Tl2OsCl2F4 in C2/m, monoclinic was studied in HSE06, where its calculated smallest valence-to-conduction band separation at the same k-point equals 1.90 eV.
KAcHfO4 in I4mm was studied in r2SCAN, where its electron effective mass in the ab plane equals 0.43 m_0 and its c-axis electron effective mass equals 13 m_0.
Within r2SCAN, Ni3Pt4Ga in I4/mmm, tetragonal is found to have a volumetric mass density of 15.9 g cm⁻³.
Within r2SCAN, Mg5ZnGa6 in Immm is found to have an elastic tensor component C11 of 96.2 GPa, an elastic tensor component C12 of 38.4 GPa, an elastic tensor component C13 of 30.8 GPa, an elastic tensor component C22 of 105 GPa, an elastic tensor component C23 of 39.6 GPa and an elastic tensor component C33 of 96.2 GPa.
Rb2SrV3F12 in C2/m, monoclinic was studied in r2SCAN+U, where its calculated Eg equals 0.30 eV.
Y2Se5 in Cmcm, orthorhombic was studied in r2SCAN+rVV10, where its volume-normalized absorption cross section of a small nanosphere in water (400–700 nm) equals 32 μm²/μm³ and its volume-normalized absorption cross section of a small nanosphere in water (700–1350 nm) equals 1.5 μm²/μm³.
Within r2SCAN+rVV10, Ba2CaLaS4 in P2/m, monoclinic is found to have a worst-axis resistivity scaling figure of merit ρ0 × λ of 36.2 ×10⁻¹⁶ Ω m².
BaCeAgTe2Se in Cmcm, orthorhombic was studied in r2SCAN+rVV10, where its absolute local spin moment on Ce including SOC equals 1.02 μB.